DFT results

| crystal | space group | functional | formation energy [eV per atom] |
|---|---|---|---|
| RbMg13 | Fm-3c | r²SCAN | 0.0 |